compound  space group  case  method  remark  result
ErW(CN)8·4H2O  P4/nmm, tetragonal  -  r2SCAN+rVV10  4f levels left out  monolayer electron affinity 5.73 eV; monolayer thickness between outermost atomic centers 7.10 Å; monolayer strain on release from the crystal -4.0 %; d_interlayer (bulk) 7.67 Å; minimum interatomic separation between neighbouring layers 1.83 Å
SrBa2As4  Fdd2, orthorhombic  Se substitutional on As, site 16b at 0.09 0.33 1.0  r2SCAN+rVV10 with HSE06 band edges  -  ZPL of the conduction-band-to-defect transition (initial charge state +1) 0.70 eV; relaxation energy for electron capture in charge state +1 0.53 eV; average vibrational quantum for electron capture by a centre of charge +1 13 meV; lower bound to the Huang-Rhys S factor for electron capture at a centre in charge state +1 41.4; configuration-coordinate crossing-point barrier for electron capture by the +1 charge state 0.01 eV
Ga2SiS  I-42d  Si on Ga's site, in the growth that favours it most  r2SCAN with HSE06 band edges  -  formation energy for EF in the middle of the band gap 0.98 eV
polar orthorhombic zirconium dioxide  -  Sn substitutional on Zr  r2SCAN with HSE06 band edges  further charges may be stable  PL band width W(300 K) for hole capture by the -2 state 0.66 eV
BaSi6ON8  Imm2, orthorhombic  N vacancy, site 4c at 0.23 0 0.44, in the growth that favours it most  r2SCAN with HSE06 band edges  further charges may be stable  formation energy (charge +1, Fermi level at VBM) -0.89 eV; formation energy (charge 0, Fermi level at VBM) 2.82 eV; formation energy (charge -1, Fermi level at VBM) 6.72 eV; formation energy (charge -2, Fermi level at VBM) 11.64 eV; formation energy (charge -3, Fermi level at VBM) 17.02 eV
sodium hydride (NaH)  -  Schottky pair, rock-salt  DFT-HSE06  -  formation energy E_f with isolated, fully charged constituents 1.85 eV
Zr0.762Mo0.238S2  P-3m1, trigonal  random solid solution  r2SCAN+rVV10  -  formation energy -1.5 eV/atom
scandium oxysulfide (Sc2O2S)  P6_3/mmc, hexagonal  (10-12)-oriented surface, outermost layer Sc, subsurface O, from the bulk band edges  DFT-r2SCAN  -  E_vac − E_CBM 1.9 eV